DFT results

With r2SCAN-D4//ωB97X-D3(BJ), we obtain for the gas-phase dissociative ionization e⁻ + Si(vinyl)F → SiF + C2H3⁺ + 2 e⁻ (remark: not checked against measurements) a thermochemical threshold at 0 K of 12.19 eV.